Simulation summary

When Ag1 Hf1 Zr2 (P4/mmm) is calculated with r²SCAN+D3(BJ), the cell volume per atom is 21 Å3/atom.
When SrPtSi3 (Fmm2) is calculated with SevenNet-l3i5 (machine-learned potential), the cell volume per atom is 19 Å3/atom.
When Zr3S4Se2 (P31m) is calculated with r²SCAN+D3(BJ), the cell volume per atom is 24 Å3/atom.
We ran r²SCAN+rVV10 on Ag4 Sr1 (I4/mmm) and found that its cell volume per atom is 22 Å3/atom.
We ran HSE on SbNbO4 (Cmc21) (+1.6% biaxial strain in the (001) plane) (remark: without LO-TO splitting) and found that its top zone-centre optical mode is 898 cm^-1.
When Cd3 Hg1 S1 Te3 (P3m1) (-1.5% strain along [11-20], no Poisson relaxation) is calculated with r²SCAN+D4+SOC, the energy relative to the unstrained structure is 1.466 meV/atom and the applied uniaxial stress (σ > 0 for tension) is -0.981 GPa.
We ran BEEF-vdW on Mo1 Nb1 (Amm2) and found that its D(E) averaged from about 0.2 eV below to about 0.2 eV above E_F is 0.684 states/eV per atom.
When Hf1 In1 Ti1 Zn1 (P4mm) is calculated with RPA@r²SCAN, the enthalpy of formation is -0.2 eV atom⁻¹.
When Mo1 Ta1 W4 (P-1) is calculated with DFT-LDA, the D(E) averaged from about 0.4 eV below to about 0.4 eV above E_F is 0.423 states/eV per atom.
When Y3Ir2Cu (P4/mmm) is calculated with r²SCAN+D3(BJ)-ATM, the enthalpy of formation is -0.7 eV atom⁻¹.
When Ag1 Ca1 Mg1 Si2 (I-4m2) is calculated with PET-MAD-S 1.6 (machine-learned potential), the minimum optical phonon frequency ω_min at the Γ point (imaginary modes negative) is 102.7 cm^-1.
We ran PET-MAD-S 1.6 (machine-learned potential) on F6 Ga1 Pb1 Tl1 (P3) and found that its minimum optical phonon frequency ω_min at the Γ point (imaginary modes negative) is 56.40 cm^-1.
We ran rVV10 on Mo3 S4 Se2 (Cm) and found that its cell volume per atom is 20 Å3/atom.
We ran GGA-PBEsol on Hg3 Mg1 Se1 Te3 (R3m) and found that its modulus of rigidity (Hill average) is 13.65 GPa, its isotropic Young's modulus in the Voigt–Reuss–Hill (VRH) scheme is 36.93 GPa, its elastic modulus C11 is 66.34 GPa, its elastic modulus C12 is 34.37 GPa, its elastic modulus C13 is 27.36 GPa and its elastic modulus C33 is 64.84 GPa.
We ran HSE on Sc3MgGa2 (P4/mmm) (remark: without LO-TO splitting) and found that its top zone-centre optical mode is 270 cm^-1.
We ran vdW-DF2 on Ca2 O1 Sn1 Sr1 (P4/mmm) and found that its cell volume per atom is 25 Å3/atom.